First-principles data

GW (G₀W₀@r²SCAN) predicts that Mg3Te4Zn (space group P-43m) (start: r²SCAN) has a computed energy band gap of 3.5 eV.
HSE06 gives CuNaS4SiZn (space group I-4) a computed lowest direct bandgap of 3.36 eV.
r²SCAN gives Al2N2Sc3 (space group I4/mmm) a formation energy of -1.4 eV/atom.
r²SCAN, from the Fermi surface predicts that Al3Fe2 (space group C2/m) has a mean plasma energy ħω_p of 2.72 eV.
r²SCAN+rVV10 predicts that neutral V_Te in Ba11Sb4Te5 (space group Cc) (Te-rich) has a formation enthalpy of 4.5 eV.
r²SCAN+U predicts that a Cu2O11Ta4(10-1) slab (space group C2/c) has a surface energy of 1.0 J/m².
r²SCAN+rVV10 gives Bi15GdSe16Te16 (space group P1) a formation energy of -0.4 eV/atom.
r²SCANh gives cubic cadmium peroxide a V/N of 12 Å³ per atom.
r²SCAN+rVV10 predicts that LiGe10MoTe8Se4 (space group Cm) has a magnetic moment per atom of 0.0 μ_B/atom.
r²SCAN gives hafnium trifluoride (space group Pnma) a formation energy of -3.5 eV/atom.
HSE06 predicts that O3PbTc (space group C2/c) has a computed lowest direct bandgap of 2.47 eV.
r²SCAN predicts that Cu6TiSi2S9 (space group Imm2) has a volumetric mass density of 4.02 g cm⁻³, a formation energy ΔE_cp relative to the most competing phases of 24 meV atom⁻¹ and a cohesive energy of the solid of 4.21 eV/atom.
HSE06 predicts that Cl12CsH12N3Sn4 (space group P1) has a computed lowest direct bandgap of 3.25 eV and a computed fundamental gap including spin–orbit effects of 3.14 eV.
GGA-PBEsol gives a BiIrPd2SbTe(013) slab (space group Pnma) an E_vac − E_F of 4.4 eV.
r²SCAN gives a MgNTi3(100) slab (space group Pm-3m) a r2SCAN E_ads(H2O, molecular) of -0.80 eV.
r²SCAN predicts that LiN3Zr2 (space group C2/c) has a V/N of 12 Å³ per atom.
r²SCAN predicts that a Co2Fe2NiTi(201) slab (space group P4/nmm) has an E_vac − E_F of 4.3 eV.
HSE06 gives AcKTe2 (space group R-3m) a computed energy band gap of 2.5 eV.
rev-vdW-DF2 gives tetragonal niobium oxyphosphate a magnetic moment per atom of 0.0 μ_B/atom.
r²SCAN+rVV10 gives AgGeS4TlZn (space group I-4) a formation energy of -0.5 eV/atom.
r²SCAN+rVV10 predicts that Gd4IrTe3 (space group P2_1/m) has a volumetric mass density of 8.80 g cm⁻³, a formation energy ΔE_cp relative to the most competing phases of 25 meV atom⁻¹, a cohesive energy of the solid of 5.45 eV/atom and a D(E_F) of 0.46 per eV per atom.
r²SCAN+rVV10 predicts that Be5Sb2Te4 (space group C222_1) has a rigidity modulus of 37 GPa and a Young's modulus E of 91 GPa.
r²SCAN predicts that Nb2MoCN2 (space group Amm2) has a V/N of 11 Å³ per atom.
r²SCAN gives Ge2Li3S8Y7 (space group P1) a V/N of 22 Å³ per atom.